Computed values

r2SCAN+rVV10 gives H2 adsorbed on TiN(111), with a full layer of O in the places of the next N, and H on one O in three, carrying the product of O-H* + Ru(EtCp)(NC4H4) → O-Ru(EtCp)* + pyrrole (0.93 nm² cell) (remark: not checked against measurements; the precursor's own reaction is doubtful) an adsorption energy of the intact molecule, negative when bound of -0.11 eV.
r2SCAN+rVV10 gives tricarbonyl(trimethylenemethane)ruthenium adsorbed on a full inhibitor layer of butanal (bound by butanal → C4H7O* + ½ H2; 6.1 per nm²), less one molecule per cell, on pristine Co(0001) (simulation cell cross-section 1.47 nm²) (remark: the reference layer relaxed to a lower form) a d$_{min}$(O_molecule–H_inhibitor) of 2.62 Å, an elevation of the precursor's Ru above the highest non-hydrogen atom of the undisturbed layer of 3.5 Å and a net QTAIM (Bader) charge of the adsorbed species of -0.01 e.
r2SCAN+rVV10 gives the reaction Ru(EtCp)(dmpd) → Ru(EtCp)* + dmpd* (Ru(EtCp)(dmpd) = (2,4-dimethylpentadienyl)(ethylcyclopentadienyl)ruthenium) on bare c-TaN(100) (distorted) (simulation cell cross-section 1.54 nm²) (remark: not checked against measurements; the ideal slab's distortion is peculiar to this cell) an energy of the adsorbed products relative to the separated reactants of -4.04 eV.
rev-vdW-DF2//r2SCAN+rVV10 predicts that the reaction Ru(tmm)(CO)3 → Ru(tmm)(CO)2* + CO* (Ru(tmm)(CO)3 = tricarbonyl(trimethylenemethane)ruthenium) at a full inhibitor layer of 1-hexene (bound by BuCHCH2 → C6H11* + ½ H2; 4.4 per nm²) on pristine Ru(0001) (simulation cell cross-section 1.57 nm²) (remark: not checked against measurements; the inhibitors move aside, over an unknown barrier) has an energy of the adsorbed products relative to the separated reactants of 0.18 eV.
transition-state theory on ωB97M-V//r2SCAN+rVV10 gives bis(ethylcyclopentadienyl)ruthenium adsorbed on a full inhibitor layer of aniline (bound by aniline → C6H6N* + H*; 2.7 per nm²) on bare amorphous Al$_2$O$_3$ substrate (at a gas pressure of 10 Pa, in a 1.11 nm² simulation cell) (remark: not checked against measurements; one patch of a glass that a learned potential made; with estimated vibrations) a log10 θ$_{eq}$ of the intact molecule at 250 °C, neglecting reactions of -0.4.
transition-state theory on r2SCAN+rVV10 predicts that the reaction O-H* + MoF6 → O-MoF5* + HF (with that O pulled off the surface in the product's settled form) on wurtzite ZnO(0001) surface hydroxylated with 5.6 OH/nm² at bridging sites (at a gas pressure of 10 Pa, in a 1.08 nm² simulation cell) (remark: this method missed its lab check on sticking probabilities; includes a rearrangement of the surface; the polar slab has an unscreened field; the saddle may be that of another motion) has a base-10 logarithm of the per-site net rate in s⁻¹ at 150 °C, assuming no competing reactions of 2.6, a base-10 logarithm of the per-site net rate in s⁻¹ at 250 °C, assuming no competing reactions of 4.2, a base-10 logarithm of the per-site net rate in s⁻¹ at 350 °C, assuming no competing reactions of 4.2 and a base-10 logarithm of the per-site net rate in s⁻¹ at 450 °C, assuming no competing reactions of 4.1.
transition-state theory on rev-vdW-DF2//r2SCAN+rVV10 predicts that the reaction Al(iBu)3 → Al(iBu)2* + iBu* (Al(iBu)3 = triisobutylaluminium) at a full inhibitor layer of aniline (bound by aniline → C6H6N* + ½ H2; 2.6 per nm²) on pristine Mo(110) (at a gas pressure of 10 Pa, in a 1.54 nm² simulation cell) (remark: not checked against measurements; from a constrained structure, not a true saddle; the final products' energy is unknown; with estimated vibrations) has a base-10 logarithm of the per-site net rate in s⁻¹ at 150 °C, assuming no competing reactions of -38.8, a base-10 logarithm of the per-site net rate in s⁻¹ at 250 °C, assuming no competing reactions of -32.1 and a base-10 logarithm of the per-site net rate in s⁻¹ at 350 °C, assuming no competing reactions of -27.5.
transition-state theory on HSE06-D3(BJ)//r2SCAN+rVV10 predicts that the reaction MoF6 → MoF6* (in which the surface's Si-Ge bond parts) on Si0.5Ge0.5(100), with OH on each dimer's Si and H on its Ge, on alternate sides of the row (1.22 nm² cell, gas at 10 Pa) (remark: r2SCAN+rVV10 missed its lab check on sticking probabilities; a spin crossing wasn't calculated; an electron probably moves on adsorption; its electronic state is in doubt; one random arrangement of the alloy; the path was followed in a higher electronic state; with estimated vibrations) has an Arrhenius E$_a$ of the reaction from the adsorbed state at 250 °C of 0.40 eV and a log10 of the first-order rate constant for reaction of the adsorbed species, in s⁻¹, at 250 °C of 8.4.
transition-state theory on optB88-vdW//r2SCAN+rVV10 gives the reaction HfCp2Me2 → HfC11H13* + CH3* (HfCp2Me2 = bis(cyclopentadienyl)dimethylhafnium) at a full inhibitor layer of pyridine (bound by pyridine → C5H4N* + ½ H2; 4.7 per nm²) on pristine Cu(111) (at a gas pressure of 10 Pa, in a 1.48 nm² simulation cell) (remark: not checked against measurements; a structure isn't fully relaxed; a surface atom is drawn up, over an unknown barrier; from a constrained structure, not a true saddle; the inhibitors move aside, over an unknown barrier; with estimated vibrations) an Arrhenius E$_a$ of the reaction from the adsorbed state at 250 °C of 4.77 eV, a log10 of the first-order rate constant for reaction of the adsorbed species, in s⁻¹, at 250 °C of -34.0 and a base-10 logarithm of the reactive sticking coefficient, 250 °C of -45.4.
r2SCAN+rVV10 gives the reaction [C4H7O2]* + HfCl4 → Cl* + [C4H7O2]HfCl3* at a full inhibitor layer of butanoic acid (bound by nPrCOOH + OH* → C4H7O2* + H2O; 5.0 per nm²) on a-HfO$_2$ (6.7 OH/nm²) (simulation cell cross-section 1.19 nm²) (remark: not checked against measurements; a higher saddle may lie on the way; an unconfirmed saddle; one patch of a glass that a learned potential made) a transition-state level, with the zero of energy at the separated reactants of 0.19 eV and a barrier height measured from the adsorbed state of 0.65 eV.
rev-vdW-DF2//r2SCAN+rVV10 gives the reaction N-H* + Hf(NMe2)4 → N-Hf(NMe2)3* + HNMe2 (Hf(NMe2)4 = tetrakis(dimethylamido)hafnium) at a full inhibitor layer of octylphosphonic acid (bound by OctPO3H2 + NH2* → PC8H18O3* + NH3; 4.3 per nm²), less one molecule per cell, on a-Si$_3$N$_4$ with 4.3 NH$_2$/nm² and 4.3 NH/nm² (simulation cell cross-section 1.16 nm²) (remark: not checked against measurements; from a constrained structure, not a true saddle; its edge-sharing tetrahedra may be unusually reactive; one patch of a glass that a learned potential made; the reference layer relaxed to a lower form; the slab has a lower form) a transition-state level, with the zero of energy at the separated reactants of 5.00 eV, a barrier height measured from the adsorbed state of 5.61 eV and an inhibitor-induced shift in transition-state energy (inhibited minus uninhibited surface, each at its best site) of 5.64 eV.
transition-state theory on rev-vdW-DF2//r2SCAN+rVV10 gives the reaction HfCl4 → HfCl3* + Cl* at a full inhibitor layer of (dimethylamino)trimethylsilane (bound by SiMe3(NMe2) → SiC3H9* + C2H6N*; 1.2 per nm²), less one molecule per cell, on (2×1)-O/W(110) with 1/2 ML of O at 3-fold sites (at a gas pressure of 10 Pa, in a 1.70 nm² simulation cell) (remark: not checked against measurements; the product can fall back, so it assumes a further step that takes 1 s; with estimated vibrations) a base-10 logarithm of the per-site net rate in s⁻¹ at 150 °C, assuming no competing reactions of 0.0, a base-10 logarithm of the per-site net rate in s⁻¹ at 250 °C, assuming no competing reactions of 0.0 and a base-10 logarithm of the per-site net rate in s⁻¹ at 350 °C, assuming no competing reactions of -0.1.
transition-state theory on optB88-vdW//r2SCAN+rVV10 predicts that the reaction O-H* + Ru(EtCp)2 → O-Ru(EtCp)* + EtCpH (Ru(EtCp)2 = bis(ethylcyclopentadienyl)ruthenium) at a full inhibitor layer of 1,2,4-triazole (bound by triazole + OH* → C2H2N3* + H2O; 3.4 per nm²), less one molecule per cell, on a-SiO$_2$ (4.1 OH/nm²) (at a gas pressure of 10 Pa, in a 1.45 nm² simulation cell) (remark: not checked against measurements; one patch of a glass that a learned potential made; the slab has a lower form; with estimated vibrations) has a base-10 logarithm of the per-site net rate in s⁻¹ at 150 °C, assuming no competing reactions of -14.3.
transition-state theory on r2SCAN+rVV10 gives tetrakis(dimethylamido)hafnium adsorbed on a full inhibitor layer of bis(dimethylamino)dimethylsilane (bound by SiMe2(NMe2)2 + H* → SiC4H12N* + C2H7N; 1.9 per nm²), less one molecule per cell, on disordered RuO$_2$ adlayer on Ru(0001) with surface OH coverage of 3.8 per nm² (model of native RuOx on Ru) (simulation cell cross-section 1.57 nm²) (remark: not checked against measurements; one patch of a glass that a learned potential made; with estimated vibrations) an activation energy of non-dissociative desorption at 250 °C (Arrhenius) of 1.89 eV, a log10 of the attempt frequency for molecular desorption in s⁻¹ at 250 °C of 22.2, a log10(k$_{des}$/s⁻¹) for molecular desorption at 150 °C of -0.4, a log10(k$_{des}$/s⁻¹) for molecular desorption at 250 °C of 3.9 and a log10(k$_{des}$/s⁻¹) for molecular desorption at 350 °C of 6.9.
r2SCAN+rVV10 gives the reaction Ru(C6H6)(chd·H)* + H2 → RuH(C6H6)* + chd·H2 on a-TiO$_2$ (4.1 OH/nm²) bearing O-Ru(C$_6$H$_6$)(chd·H)* formed by O-H* + Ru(C$_6$H$_6$)(chd) → O-Ru(C$_6$H$_6$)(chd·H)* (simulation cell cross-section 1.46 nm²) (remark: not checked against measurements; a lower path may exist; one patch of a glass that a learned potential made) a barrier height measured from the adsorbed state of 1.09 eV and a transition-state level, with the zero of energy at the separated reactants of 0.99 eV.
transition-state theory on rev-vdW-DF2//r2SCAN+rVV10 gives MoCl5 adsorbed on a full inhibitor layer of (dimethylamino)trimethylsilane (bound by SiMe3(NMe2) → SiC5H14N* + ½ H2; 1.9 per nm²), less one molecule per cell, on pristine Ir(111) (simulation cell cross-section 1.59 nm²) (remark: not checked against measurements; with estimated vibrations) an activation energy of non-dissociative desorption at 400 °C (Arrhenius) of 3.61 eV, a log10(k$_{des}$/s⁻¹) for molecular desorption at 250 °C of -15.7, a log10(k$_{des}$/s⁻¹) for molecular desorption at 400 °C of -7.9 and a log10(k$_{des}$/s⁻¹) for molecular desorption at 550 °C of -3.0.